Calculated properties

Crystal, Symmetry, System, Functional, Remark, Result, observed
La2IrRh, Fm-3m, -, rMS-RPBEl, -, electronic density of states near the Fermi level (within about 0.2 eV) 0.517 states/eV per atom, -
HfCrSi2C4, P3m1, -, PBEsol, -, electronic density of states near the Fermi level (within about 0.2 eV) 0.275 states/eV per atom; spin polarization around the Fermi energy 25.00 %; largest local spin magnetic moment μ_spin 1.459 Bohr magnetons, -
antiperovskite La3InO, Pm-3m, at 0.5 GPa, r2SCAN, -, electronic density of states near the Fermi level (within about 0.2 eV) 0.583 states/eV per atom, -
MgCuO2, Cmme, uniaxial [010] strain of -1.5%, HSE06, -, electronic density of states near the Fermi level (within about 0.2 eV) 0.132 states/eV per atom; strain energy Es 1.774 meV per atom; axial stress under uniaxial loading (tensile positive) -4.278 GPa, -
V2Ru3In, P4/mmm, -, PBEsol, -, electronic density of states near the Fermi level (within about 0.2 eV) 0.934 states/eV per atom; G_Hill 87.41 GPa; Young's modulus (Voigt–Reuss–Hill average) 231.3 GPa; C11 352.5 GPa; C12 173.3 GPa; C13 174.3 GPa, -
MnTlAl2, I4/mmm, -, HSE06, not the ground state, electronic density of states near the Fermi level (within about 0.2 eV) 0.417 states/eV per atom; spin polarization around the Fermi energy -22.58 %; largest local spin magnetic moment μ_spin 4.374 Bohr magnetons, -
SbB4P3As2, R3m, P = 6 GPa, SCAN, -, electronic density of states near the Fermi level (within about 0.2 eV) 0.100 states/eV per atom, -
ordered Cd0.5Hg0.5Se, P4/mmm, -, SCAN, -, electronic density of states near the Fermi level (within about 0.2 eV) 0.306 states/eV per atom; mean Fermi velocity ⟨vF⟩ 5.711 10⁵ m/s, -
LaSc2S3, P-3m1, -, PBEsol, -, electronic density of states near the Fermi level (within about 0.2 eV) 0.504 states/eV per atom; G_Hill 53.58 GPa; Young's modulus (Voigt–Reuss–Hill average) 136.4 GPa; C11 161.2 GPa; C12 52.03 GPa; C13 81.67 GPa, -
NbTiC2, P4/mmm, keeping the ZrTiC2 lattice, PBEsol, -, electronic density of states near the Fermi level (within about 0.2 eV) 0.348 states/eV per atom; mean Fermi velocity ⟨vF⟩ 5.944 10⁵ m/s; polarization-averaged intraband plasma energy 5.604 eV; intraband plasma energy for polarisation parallel to the basal plane 5.540 eV; c-axis unscreened plasma energy 5.729 eV; orientationally averaged ρλ figure of merit 10.10 10⁻¹⁶ Ω m², -
Mo2Ge, P4/nmm, -, HSE06, -, electronic density of states near the Fermi level (within about 0.2 eV) 0.558 states/eV per atom, -
Cd4BiTeSBr, I-4m2, keeping the Ca4BiTeSBr lattice, rev-vdW-DF2, -, electronic density of states near the Fermi level (within about 0.2 eV) 0.432 states/eV per atom, -
CsO2F2, C2/m, keeping the RbO2F2 lattice, PBEsol+D3(BJ), -, electronic density of states near the Fermi level (within about 0.2 eV) 0.841 states/eV per atom, -
Zr2AgGa, Pmm2, -, r2SCAN, -, electronic density of states near the Fermi level (within about 0.2 eV) 0.612 states/eV per atom; mean Fermi velocity ⟨vF⟩ 3.205 10⁵ m/s; polarization-averaged intraband plasma energy 3.265 eV; orientationally averaged ρλ figure of merit 18.65 10⁻¹⁶ Ω m², -
hexagonal iron germanide, P6/mmm, "uniaxially strained by -3.6% along [1-100], zero transverse strain", WC, -, electronic density of states near the Fermi level (within about 0.2 eV) 0.758 states/eV per atom; spin polarization around the Fermi energy -52.13 %; largest local spin magnetic moment μ_spin 1.574 Bohr magnetons, "unstrained FeGe (hexagonal, P6/mmm): ordered moment = 1.67 μB (for Fe, 4.2 K)"
Ti2ZnN MAX phase, -, -, SG4, -, electronic density of states near the Fermi level (within about 0.2 eV) 0.538 states/eV per atom, -